DFT results

Q: What does HSE06 give for a platinum-for-silicon substitution in beta-silicon nitride?
A: The E_ZPL (hole capture, initial charge -2) is 3.22 eV, the relaxation energy E_rel (hole capture, initial charge -2) is 0.91 eV, the mean phonon energy ħω for hole capture at q = -2 is 72 meV, the lower-bound Huang-Rhys factor for capture of a hole by the defect with charge -2 is 12.7, the classical hole capture barrier (q = -2) is 1.45 eV and the E_em (radiative h⁺ capture, initial charge -2) is 2.30 eV.